DFT results

DFT-LDA gives NiCoSi4 (P4/mmm) (remark: doubtful: it includes the strain energy of another functional's geometry) an energy of mixing ΔE_mix (reference states: CoSi2 and NiSi2, both in space group Fm-3m) of -42.12 meV atom⁻¹.